Al2O3 on As-terminated In0.5Ga0.5As(001), As atom (bonded to 2 Ga at 2.48 to 2.50 Å and 2 In at 2.62 to 2.63 Å; 9.7 Å into the In0.5Ga0.5As from the interface) in a stack | HSE06 (remark: one small model of the interface; the alloy is an ordered stand-in) | ground-state As partial charge from intrinsic atomic orbitals: -0.17 e
pseudomorphic Al0.25Ga0.75As/GaAs(001), As atom (bonded to 4 Ga at 2.45 to 2.46 Å; 0.7 Å into the GaAs from the interface) in a stack | HSE06 (remark: one small model of the interface; the alloy is an ordered stand-in) | ground-state As partial charge from intrinsic atomic orbitals: -0.08 e